DFT results

Pd4Zr3Ge2Si2 (space group C2/m), substitutional As impurity at the Si site, 1/6 substitution by HSE06 → density of states within about 0.4 eV of the Fermi level 0.258 states/eV per atom
Nb2Ti3CN4 (space group C2/m) by SCAN → density of states within about 0.4 eV of the Fermi level 0.390 states/eV per atom
Pd7InSb2 (space group I4/mmm), (100) surface, 8.0 Å film by SOGGA (remark: doubtful: it includes the strain energy of another functional's geometry) → surface energy 1.34 J/m²
MgH4O2At2 (space group C2/m) by HSE06 → calculated widest gap near the Fermi level 3.659 eV, calculated gap between filled and empty levels 3.659 eV
W3Ti2, (0001) thin film, thickness ≈ 9 Å, indexed as {111} in the underlying cubic cell, Ge substituted for the outermost Ti by PBEsol → density of states within about 0.2 eV of the Fermi level 0.893 states/eV per atom
CrRb2F5 (space group P4/mmm), substitutional Se impurity at the F site (2-fold site), 1/20 substitution by HSEsol → calculated widest gap near the Fermi level 2.227 eV, calculated gap between filled and empty levels 1.767 eV, net spin moment of the cell 1 μB, largest spin moment on one atom 2.529 μB
WCoP2 (space group P6_3/mmc) by N12 → energy of formation -0.77 eV per atom
GaCu3Ca2 (space group P6_3/mmc) by r2SCAN+D3(BJ) (remark: doubtful: it includes the strain energy of another functional's geometry) → energy of formation -0.23 eV per atom